Calculated properties

At the r2SCAN with a full core hole level, an O atom (neighbours Ga at 1.84 Å (which has 4 O), Ga at 1.88 Å (4 O), Zn at 1.95 Å (4 O)) in amorphous gallium-zinc oxide (1:2 Ga:Zn) (pristine, quenched model 4, 1 eV broadening, energies calibrated against the measured ZnO peak) (remark: such values missed their lab check; a learned potential made the glass) shows a photon energy at which the O K-edge absorption cross section first reaches 0.25 Mb of 532.77 eV, an O K-edge XAS intensity-weighted average energy (IWAE, 528–548 eV) of 538.50 eV and a photon energy hν of the single maximum in the O K-edge photoabsorption cross-section of 535.1 eV.
According to r2SCAN with a full core hole, an O atom (neighbours Zn at 1.94 Å (which has 4 O), Zn at 1.96 Å (4 O), Zn at 1.96 Å (4 O), Zn at 2.03 Å (5 O)) in amorphous indium-zinc oxide (1:5 In:Zn) (pristine, quenched model 5, 1 eV broadening, energies calibrated against the measured ZnO peak) (remark: such values missed their lab check; a learned potential made the glass) has a photon energy at which the O K-edge absorption cross section first reaches 0.25 Mb of 532.26 eV, an O K-edge XAS intensity-weighted average energy (IWAE, 528–548 eV) of 538.74 eV, a location of the 1st of 3 maxima in the O K-edge absorption cross-section of 534.6 eV, a photon energy of O K-edge absorption peak 2 of 3 of 537.3 eV and an O K-edge photoabsorption peak location (no. 3 of 3) of 543.1 eV.
At the r2SCAN with half a core hole level, an O atom (neighbours Ga at 1.88 Å (which has 4 O), In at 2.13 Å (5 O), In at 2.17 Å (6 O); 2.78 Å from the defect) at an O vacancy (charge +2; the missing O was bonded to 2 In, 1 Ga and 1 Zn; nearest metals In at 2.0 Å, Zn at 2.0 Å, In at 2.4 Å, Ga at 2.6 Å and Ga at 3.6 Å) in non-crystalline In–Ga–Zn oxide with [In]:[Ga]:[Zn] = 2:3:1 (broadening = 1 eV, energy calibrated to expt. ZnO peak) (remark: such values missed their lab check; a learned potential made the glass) shows a photon energy at which the O K-edge absorption cross section first reaches 0.25 Mb of 531.07 eV, an O K-edge XAS intensity-weighted average energy (IWAE, 528–548 eV) of 538.55 eV, a location of the 1st of 4 maxima in the O K-edge absorption cross-section of 533.0 eV, a photon energy of O K-edge absorption peak 2 of 4 of 534.9 eV, an O K-edge photoabsorption peak location (no. 3 of 4) of 537.7 eV and a location of the 4th of 4 maxima in the O K-edge absorption cross-section of 539.6 eV.
At the r2SCAN with half a core hole level, an O atom (neighbours Ga at 1.85 Å (which has 4 O), Zn at 1.99 Å (3 O), Zn at 2.07 Å (3 O), Zn at 2.10 Å (4 O); 2.45 Å from the defect) at an O vacancy (charge 0; the missing O was bonded to 1 Ga and 3 Zn; nearest metals Ga at 1.4 Å, Zn at 1.7 Å, Zn at 1.7 Å, Zn at 2.3 Å and Zn at 3.3 Å) in non-crystalline In–Ga–Zn oxide with [In]:[Ga]:[Zn] = 1:1:2 (broadening = 1 eV, energy calibrated to expt. ZnO peak) (remark: such values missed their lab check; a learned potential made the glass) shows a photon energy at which the O K-edge absorption cross section first reaches 0.25 Mb of 531.90 eV, an O K-edge XAS intensity-weighted average energy (IWAE, 528–548 eV) of 538.99 eV and a photon energy hν of the single maximum in the O K-edge photoabsorption cross-section of 536.6 eV.
According to LAK with a full core hole on r2SCAN geometries, an O atom (neighbours Zn at 1.84 Å (which has 3 O), Zn at 1.89 Å (4 O), In at 2.07 Å (5 O); 2.65 Å from the defect) at an O vacancy (charge 0; the missing O was bonded to 3 In and 1 Zn; nearest metals In at 1.8 Å, In at 2.1 Å, Zn at 2.4 Å, In at 2.4 Å and Ga at 2.9 Å) in amorphous In-Ga-Zn oxide (In:Ga:Zn = 3:1:1) (1 eV broadening, energy scale calibrated to ZnO's measured peak) (remark: such values missed their lab check; a learned potential made the glass) has a photon energy at which the O K-edge absorption cross section first reaches 0.25 Mb of 531.61 eV, an O K-edge XAS intensity-weighted average energy (IWAE, 528–548 eV) of 538.58 eV, a location of the 1st of 3 maxima in the O K-edge absorption cross-section of 533.2 eV, a photon energy of O K-edge absorption peak 2 of 3 of 534.9 eV and an O K-edge photoabsorption peak location (no. 3 of 3) of 546.6 eV.
According to r2SCAN with half a core hole, a hydroxyl's O at interstitial H (charge +1) in amorphous gallium-zinc oxide (5:1 Ga:Zn) (remark: such values missed their lab check; a learned potential made the glass; some sites include a lasting rearrangement of the glass) has a mean O K-edge absorption onset over 33 sites (cross-section threshold 0.25 Mb, 1 eV broadening, calibrated to the measured ZnO peak) of 534.34 eV, an O K-edge XANES onset energy (minimum across 33 sites, 0.25 Mb cross-section criterion, 1 eV broadening, energy scale aligned with the measured ZnO peak) of 533.44 eV, a max E_onset of the O K edge (33 sites, σ_abs = 0.25 Mb, broadening 1 eV, aligned to exp. ZnO peak) of 535.28 eV, a 1σ(E_onset) for O K-edge absorption over 33 sites of 0.42 eV, a site-averaged O K-edge XANES onset energy (24 sites with 2 Ga nearest neighbors, 0.25 Mb cross-section criterion, 1 eV broadening, energy scale aligned with the measured ZnO peak) of 534.44 eV and an onset energy of oxygen K-shell absorption (0.25 Mb crossing, 1 eV spectral broadening, calibrated with the measured ZnO peak, average of the 3 atoms with bonds to 2 Ga and 1 Zn) of 533.98 eV.
According to LAK with a full core hole on r2SCAN geometries, the O atom (of those within 4 Å) whose 1s level changes most at an O vacancy (charge +2) in amorphous In-Ga-Zn oxide (In:Ga:Zn = 1:3:2) (remark: such values missed their lab check; a learned potential made the glass; some sites include a lasting rearrangement of the glass) has an onset energy of oxygen K-shell absorption (0.25 Mb crossing, 1 eV spectral broadening, calibrated with the measured ZnO peak, average of the 5 atoms with bonds to 1 In and 2 Ga) of 531.98 eV, a ⟨E_onset⟩ of the O K edge (mean of 6 sites coordinated to 1 In + 2 Ga + 1 Zn, σ_abs = 0.25 Mb, broadening 1 eV, aligned to exp. ZnO peak) of 532.29 eV, a ⟨E_onset⟩ of the O K edge (mean of 3 sites coordinated to 1 In + 1 Ga + 1 Zn, σ_abs = 0.25 Mb, broadening 1 eV, aligned to exp. ZnO peak) of 531.58 eV, a ⟨E_onset⟩ of the O K edge (mean of 3 sites coordinated to 1 In + 1 Ga + 2 Zn, σ_abs = 0.25 Mb, broadening 1 eV, aligned to exp. ZnO peak) of 532.19 eV, an O K-edge NEXAFS centroid position (528 to 548 eV, broadened by 1 eV, energy axis calibrated on the experimental ZnO peak, mean of 33 absorbing sites) of 538.51 eV and an O K-edge XANES centroid energy (min. of 33 sites, range 528–548 eV, broadening 1 eV, calibrated to the expt. ZnO peak) of 538.08 eV.
At the r2SCAN with half a core hole level, an O atom (neighbours Zn at 1.96 Å (which has 4 O), Zn at 1.98 Å (4 O), In at 2.06 Å (5 O)) in low-density a-InGaZnO4 model with ρ = 5.53 g·cm⁻³ (pristine, quenched model 5, 1 eV broadening, energies calibrated against the measured ZnO peak) (remark: such values missed their lab check; a learned potential made the glass) shows a photon energy at which the O K-edge absorption cross section first reaches 0.25 Mb of 530.56 eV, an O K-edge XAS intensity-weighted average energy (IWAE, 528–548 eV) of 538.49 eV, a location of the 1st of 3 maxima in the O K-edge absorption cross-section of 534.2 eV, a photon energy of O K-edge absorption peak 2 of 3 of 535.6 eV and an O K-edge photoabsorption peak location (no. 3 of 3) of 540.8 eV.
According to LAK with a full core hole on r2SCAN geometries, an O atom (of a hydroxyl; neighbours In at 2.13 Å (which has 6 O), In at 2.17 Å (6 O); H at 0.980 Å; 0.98 Å from the defect) at interstitial H (charge +1; as a hydroxyl; nearest metals Ga at 2.4 Å, In at 2.5 Å, Ga at 2.6 Å, In at 2.7 Å and Ga at 2.8 Å) in amorphous indium-gallium oxide (1:2 In:Ga) (broadening = 1 eV, energy calibrated to expt. ZnO peak) (remark: such values missed their lab check; a learned potential made the glass) has a photon energy at which the O K-edge absorption cross section first reaches 0.25 Mb of 533.23 eV, an O K-edge XAS intensity-weighted average energy (IWAE, 528–548 eV) of 539.10 eV, a location of the 1st of 2 maxima in the O K-edge absorption cross-section of 536.1 eV and a photon energy of O K-edge absorption peak 2 of 2 of 538.8 eV.
At the r2SCAN with half a core hole level, an O atom (neighbours Ga at 1.80 Å (which has 4 O), Zn at 1.89 Å (4 O), Zn at 1.95 Å (4 O)) in non-crystalline In–Ga–Zn oxide with [In]:[Ga]:[Zn] = 1:3:6 (pristine, quenched model 8, 1 eV broadening, energies calibrated against the measured ZnO peak) (remark: such values missed their lab check; a learned potential made the glass) shows a photon energy at which the O K-edge absorption cross section first reaches 0.25 Mb of 532.35 eV, an O K-edge XAS intensity-weighted average energy (IWAE, 528–548 eV) of 539.25 eV, a location of the 1st of 4 maxima in the O K-edge absorption cross-section of 535.0 eV, a photon energy of O K-edge absorption peak 2 of 4 of 537.6 eV, an O K-edge photoabsorption peak location (no. 3 of 4) of 540.8 eV and a location of the 4th of 4 maxima in the O K-edge absorption cross-section of 545.5 eV.
According to r2SCAN with half a core hole, an O atom (neighbours Ga at 1.89 Å (which has 4 O), Zn at 1.93 Å (4 O), In at 2.09 Å (6 O)) in non-crystalline In–Ga–Zn oxide with [In]:[Ga]:[Zn] = 3:2:1 (pristine, quenched model 5, 1 eV broadening, energies calibrated against the measured ZnO peak) (remark: such values missed their lab check; a learned potential made the glass) has a photon energy at which the O K-edge absorption cross section first reaches 0.25 Mb of 531.64 eV, an O K-edge XAS intensity-weighted average energy (IWAE, 528–548 eV) of 538.96 eV, a location of the 1st of 4 maxima in the O K-edge absorption cross-section of 535.1 eV, a photon energy of O K-edge absorption peak 2 of 4 of 537.3 eV, an O K-edge photoabsorption peak location (no. 3 of 4) of 538.9 eV and a location of the 4th of 4 maxima in the O K-edge absorption cross-section of 541.1 eV.
At the r2SCAN with a full core hole level, an O atom (neighbours Zn at 1.92 Å (which has 3 O), Zn at 1.95 Å (4 O), Zn at 2.01 Å (4 O), Zn at 2.20 Å (4 O)) in amorphous gallium-zinc oxide (1:5 Ga:Zn) (pristine, quenched model 2, 1 eV broadening, energies calibrated against the measured ZnO peak) (remark: such values missed their lab check; a learned potential made the glass) shows a photon energy at which the O K-edge absorption cross section first reaches 0.25 Mb of 531.90 eV, an O K-edge XAS intensity-weighted average energy (IWAE, 528–548 eV) of 538.43 eV, a location of the 1st of 3 maxima in the O K-edge absorption cross-section of 533.1 eV, a photon energy of O K-edge absorption peak 2 of 3 of 537.0 eV and an O K-edge photoabsorption peak location (no. 3 of 3) of 542.0 eV.
At the r2SCAN with half a core hole level, the mean spectrum of 8 random O atoms in non-crystalline In–Ga–Zn oxide with [In]:[Ga]:[Zn] = 4:1:1 (pristine, quenched model 6, 1 eV broadening, energies calibrated against the measured ZnO peak) (remark: such values missed their lab check; a learned potential made the glass) shows a photon energy at which the O K-edge absorption cross section first reaches 0.25 Mb of 531.70 eV, an O K-edge XAS intensity-weighted average energy (IWAE, 528–548 eV) of 538.53 eV, a location of the 1st of 3 maxima in the O K-edge absorption cross-section of 534.0 eV, a photon energy of O K-edge absorption peak 2 of 3 of 537.3 eV and an O K-edge photoabsorption peak location (no. 3 of 3) of 539.1 eV.
At the LAK with a full core hole on r2SCAN geometries level, an O atom (neighbours Ga at 1.81 Å (which has 4 O), Zn at 1.93 Å (4 O), Ga at 1.93 Å (5 O); 3.43 Å from the defect) at an O vacancy (charge +2; the missing O was bonded to 2 Ga and 1 Zn; nearest metals Ga at 1.9 Å, Ga at 2.0 Å, Zn at 2.0 Å, Zn at 3.2 Å and Ga at 3.3 Å) in amorphous gallium-zinc oxide (2:1 Ga:Zn) (broadening = 1 eV, energy calibrated to expt. ZnO peak) (remark: such values missed their lab check; a learned potential made the glass; includes a lasting rearrangement of the glass) shows a photon energy at which the O K-edge absorption cross section first reaches 0.25 Mb of 532.17 eV, an O K-edge XAS intensity-weighted average energy (IWAE, 528–548 eV) of 538.79 eV, a location of the 1st of 3 maxima in the O K-edge absorption cross-section of 534.1 eV, a photon energy of O K-edge absorption peak 2 of 3 of 538.0 eV and an O K-edge photoabsorption peak location (no. 3 of 3) of 541.6 eV.
According to r2SCAN with a full core hole, an O atom (of a hydroxyl; neighbours In at 2.15 Å (which has 5 O), In at 2.20 Å (6 O), In at 2.25 Å (6 O); H at 0.986 Å; 0.99 Å from the defect) at interstitial H (charge +1; as a hydroxyl; nearest metals In at 2.5 Å, In at 2.7 Å, Ga at 2.7 Å, In at 2.7 Å and In at 2.9 Å) in amorphous indium-gallium oxide (2:1 In:Ga) (broadening = 1 eV, energy calibrated to expt. ZnO peak) (remark: such values missed their lab check; a learned potential made the glass) has a photon energy at which the O K-edge absorption cross section first reaches 0.25 Mb of 533.80 eV, an O K-edge XAS intensity-weighted average energy (IWAE, 528–548 eV) of 539.42 eV, a location of the 1st of 4 maxima in the O K-edge absorption cross-section of 535.0 eV, a photon energy of O K-edge absorption peak 2 of 4 of 537.5 eV, an O K-edge photoabsorption peak location (no. 3 of 4) of 539.8 eV and a location of the 4th of 4 maxima in the O K-edge absorption cross-section of 541.5 eV.
According to r2SCAN with half a core hole, an O atom (neighbours Ga at 1.84 Å (which has 4 O), In at 2.03 Å (5 O), Zn at 2.07 Å (5 O)) in non-crystalline In–Ga–Zn oxide with [In]:[Ga]:[Zn] = 1:4:1 (pristine, quenched model 1, 1 eV broadening, energies calibrated against the measured ZnO peak) (remark: such values missed their lab check; a learned potential made the glass) has a photon energy at which the O K-edge absorption cross section first reaches 0.25 Mb of 532.13 eV, an O K-edge XAS intensity-weighted average energy (IWAE, 528–548 eV) of 539.08 eV, a location of the 1st of 3 maxima in the O K-edge absorption cross-section of 533.9 eV, a photon energy of O K-edge absorption peak 2 of 3 of 536.8 eV and an O K-edge photoabsorption peak location (no. 3 of 3) of 539.8 eV.
According to LAK with a full core hole on r2SCAN geometries, an O atom (neighbours Zn at 1.99 Å (which has 4 O), In at 2.09 Å (6 O), In at 2.11 Å (4 O), In at 2.22 Å (6 O); 3.51 Å from the defect) at an O vacancy (charge 0; the missing O was bonded to 3 In; nearest metals In at 1.7 Å, In at 2.1 Å, In at 3.4 Å, In at 3.6 Å and In at 3.8 Å) in amorphous In-Zn oxide (In:Zn = 2:1) (1 eV broadening, energy scale calibrated to ZnO's measured peak) (remark: such values missed their lab check; a learned potential made the glass; it may ionize in a larger cell) has a photon energy at which the O K-edge absorption cross section first reaches 0.25 Mb of 532.21 eV, an O K-edge XAS intensity-weighted average energy (IWAE, 528–548 eV) of 538.60 eV, a location of the 1st of 3 maxima in the O K-edge absorption cross-section of 535.5 eV, a photon energy of O K-edge absorption peak 2 of 3 of 539.5 eV and an O K-edge photoabsorption peak location (no. 3 of 3) of 541.8 eV.
At the LAK with a full core hole on r2SCAN geometries level, an O atom (neighbours Zn at 2.00 Å (which has 5 O), In at 2.11 Å (6 O), In at 2.15 Å (5 O), In at 2.28 Å (6 O)) in amorphous In-Ga-Zn oxide (In:Ga:Zn = 5:1:6) (defect-free, quenched sample 5, 1 eV broadening, energy scale calibrated to ZnO's measured peak) (remark: such values missed their lab check; a learned potential made the glass) shows a photon energy at which the O K-edge absorption cross section first reaches 0.25 Mb of 531.78 eV, an O K-edge XAS intensity-weighted average energy (IWAE, 528–548 eV) of 538.68 eV, a location of the 1st of 3 maxima in the O K-edge absorption cross-section of 533.7 eV, a photon energy of O K-edge absorption peak 2 of 3 of 538.6 eV and an O K-edge photoabsorption peak location (no. 3 of 3) of 544.3 eV.
At the LAK with a full core hole on r2SCAN geometries level, an O atom (neighbours Zn at 2.00 Å (which has 4 O), Zn at 2.05 Å (4 O), In at 2.20 Å (6 O), In at 2.22 Å (5 O)) in amorphous indium-zinc oxide (1:2 In:Zn) (pristine, quenched model 7, 1 eV broadening, energies calibrated against the measured ZnO peak) (remark: such values missed their lab check; a learned potential made the glass) shows a photon energy at which the O K-edge absorption cross section first reaches 0.25 Mb of 531.52 eV, an O K-edge XAS intensity-weighted average energy (IWAE, 528–548 eV) of 538.41 eV, a location of the 1st of 3 maxima in the O K-edge absorption cross-section of 534.3 eV, a photon energy of O K-edge absorption peak 2 of 3 of 538.3 eV and an O K-edge photoabsorption peak location (no. 3 of 3) of 541.2 eV.
At the LAK with a full core hole on r2SCAN geometries level, an O atom (neighbours Zn at 1.89 Å (which has 3 O), Zn at 1.99 Å (4 O), Zn at 2.10 Å (6 O), In at 2.19 Å (6 O); 2.65 Å from the defect) at an O vacancy (charge 0; the missing O was bonded to 1 In and 3 Zn; nearest metals In at 1.9 Å, Zn at 2.0 Å, Zn at 2.3 Å, Zn at 2.4 Å and In at 2.9 Å) in amorphous indium-zinc oxide (1:1 In:Zn) (broadening = 1 eV, energy calibrated to expt. ZnO peak) (remark: such values missed their lab check; a learned potential made the glass; it may ionize in a larger cell) shows a photon energy at which the O K-edge absorption cross section first reaches 0.25 Mb of 531.68 eV, an O K-edge XAS intensity-weighted average energy (IWAE, 528–548 eV) of 538.65 eV, a location of the 1st of 2 maxima in the O K-edge absorption cross-section of 535.2 eV and a photon energy of O K-edge absorption peak 2 of 2 of 538.3 eV.
At the LAK with a full core hole on r2SCAN geometries level, an O atom (neighbours Ga at 1.87 Å (which has 4 O), Ga at 1.88 Å (4 O), Ga at 1.90 Å (4 O)) in amorphous indium-gallium oxide (1:5 In:Ga) (defect-free, quenched sample 3, rearranged to a lower-energy structure, broadened by 1 eV, energy axis aligned to the experimental ZnO peak) (remark: such values missed their lab check; a learned potential made the glass) shows a photon energy at which the O K-edge absorption cross section first reaches 0.25 Mb of 533.05 eV, an O K-edge XAS intensity-weighted average energy (IWAE, 528–548 eV) of 538.65 eV, a location of the 1st of 3 maxima in the O K-edge absorption cross-section of 534.6 eV, a photon energy of O K-edge absorption peak 2 of 3 of 536.3 eV and an O K-edge photoabsorption peak location (no. 3 of 3) of 538.2 eV.
According to r2SCAN with half a core hole, the O atom (of those within 4 Å) whose 1s level changes most at an O vacancy (charge 0) in amorphous indium-zinc oxide (1:3 In:Zn) (remark: such values missed their lab check; a learned potential made the glass; most sites may ionize in a larger cell; some sites aren't minima in HSE06; some sites include a lasting rearrangement of the glass) has a mean O K-edge absorption onset over 27 sites (cross-section threshold 0.25 Mb, 1 eV broadening, calibrated to the measured ZnO peak) of 531.35 eV, an O K-edge XANES onset energy (minimum across 27 sites, 0.25 Mb cross-section criterion, 1 eV broadening, energy scale aligned with the measured ZnO peak) of 530.61 eV, a max E_onset of the O K edge (27 sites, σ_abs = 0.25 Mb, broadening 1 eV, aligned to exp. ZnO peak) of 532.31 eV, a 1σ(E_onset) for O K-edge absorption over 27 sites of 0.41 eV, an onset energy of oxygen K-shell absorption (0.25 Mb crossing, 1 eV spectral broadening, calibrated with the measured ZnO peak, average of the 3 atoms with bonds to 2 In and 2 Zn) of 531.38 eV and an onset energy of oxygen K-shell absorption (0.25 Mb crossing, 1 eV spectral broadening, calibrated with the measured ZnO peak, average of the 4 atoms with bonds to 3 In and 1 Zn) of 530.97 eV.
At the r2SCAN with half a core hole level, an O atom (neighbours Zn at 1.92 Å (which has 4 O), In at 2.06 Å (5 O), In at 2.14 Å (6 O)) in amorphous In-Ga-Zn oxide (In:Ga:Zn = 10:1:1) (defect-free, quenched sample 3, rearranged to a lower form, 1 eV broadening, energy scale calibrated to ZnO's measured peak) (remark: such values missed their lab check; a learned potential made the glass) shows a photon energy at which the O K-edge absorption cross section first reaches 0.25 Mb of 531.50 eV, an O K-edge XAS intensity-weighted average energy (IWAE, 528–548 eV) of 538.66 eV, a location of the 1st of 3 maxima in the O K-edge absorption cross-section of 533.5 eV, a photon energy of O K-edge absorption peak 2 of 3 of 539.3 eV and an O K-edge photoabsorption peak location (no. 3 of 3) of 546.2 eV.
According to LAK with a full core hole on r2SCAN geometries, an O atom (neighbours In at 2.11 Å (which has 6 O), In at 2.12 Å (6 O), In at 2.14 Å (6 O), In at 2.34 Å (6 O)) in amorphous indium-gallium oxide (3:1 In:Ga) (pristine, quenched model 3, 1 eV broadening, energies calibrated against the measured ZnO peak) (remark: such values missed their lab check; a learned potential made the glass) has a photon energy at which the O K-edge absorption cross section first reaches 0.25 Mb of 531.74 eV, an O K-edge XAS intensity-weighted average energy (IWAE, 528–548 eV) of 538.39 eV, a location of the 1st of 2 maxima in the O K-edge absorption cross-section of 533.5 eV and a photon energy of O K-edge absorption peak 2 of 2 of 540.0 eV.